Simulation summary

quartz-type germania by GW (G₀W₀@PBE) → computed band gap 5.87 eV; vs experiment: band gap = 6.6 eV (hexagonal, quartz type)